Computed values

ordered LiIn0.5Al0.5Se2 in I-4, no. 82 by r2SCAN meta-GGA -> mean electron mass 0.30 electron masses
Ga4AlSb5 in I-4 by r2SCAN meta-GGA -> mean electron mass 0.04 electron masses
TlPbI3 in I4/mcm, no. 140 by r2SCAN meta-GGA -> mean electron mass 0.19 electron masses
Ga2Te2S3 in C2/m, no. 12 by HSE06+D3(BJ) -> mean electron mass 0.36 electron masses
YAlO3 in P6_3cm, no. 185 by r2SCAN meta-GGA -> mean electron mass 0.42 electron masses
ordered K1.5Na0.5Te in P-4m2, no. 115 by r2SCAN meta-GGA -> mean electron mass 0.30 electron masses
ordered Hg0.5Zn0.5Se in I-42d, no. 122 by MS2 -> mean electron mass 0.04 electron masses
NaGaSTe in Cc, no. 9 by r2SCAN meta-GGA -> mean electron mass 0.28 electron masses
AgPbAlTe3 in Cm, no. 8 by TM (remark: doubtful) -> mean electron mass 0.29 electron masses
ordered Cs0.5Rb1.5TlAgTe2 in Pm, no. 6 by OFR2 -> mean electron mass 0.41 electron masses
Rb2AsBr5 in I4mm, no. 107 by SCAN+rVV10 -> mean electron mass 0.63 electron masses
Rb2GeF2Cl4 in I4/mmm, no. 139 by GGA-PBEsol -> mean electron mass 0.68 electron masses
MgCd6Se6Te in R3m, no. 160 by GGA-PBEsol -> mean electron mass 0.06 electron masses
BiSbIn2O6 in R3, no. 146 by DFT-LDA -> mean electron mass 1.22 electron masses
ZnGa2STe2Se in P1, no. 1 by PBEsol+D3(BJ) -> mean electron mass 0.20 electron masses
LiHfPtAl in F-43m, no. 216 by GGA-PBEsol -> mean electron mass 1.70 electron masses
ScIn2YN4 in R3m, no. 160 by GGA-PBEsol -> mean electron mass 0.38 electron masses
SbPO2F6 in P-1 by SG4 -> mean electron mass 1.04 electron masses
AgGaGeS4 in I-4, no. 82 by r2SCAN meta-GGA -> mean electron mass 0.30 electron masses
ordered BeSe0.4Te0.6 in I-4m2, no. 119 by sX-LDA -> mean electron mass 0.39 electron masses
AlSiSe in R-3m, no. 166 by TASK -> mean electron mass 0.62 electron masses
RbPN2 in Fd-3m, no. 227 by TASK (remark: doubtful) -> mean electron mass 0.43 electron masses
MgB2SeS3 in Cm, no. 8 by r2SCAN+D3(BJ)-ATM -> mean electron mass 0.59 electron masses
CaZr2SO8 in Cmmm by r2SCAN meta-GGA -> mean electron mass 0.90 electron masses